PBEsol ΔSCF on r2SCAN+rVV10 geometries gives a surface Ir atom (bonded to 9 Ir; level with the surface's top heavy atom; one of 16 alike) of bare Ir(111) an Ir 4f7/2 binding energy (referenced to the Fermi level, calibrated to one measured line) of 60.35 eV and an E_B(Ir 4f7/2) − E_B(substrate Ir 4f7/2) of -0.46 eV.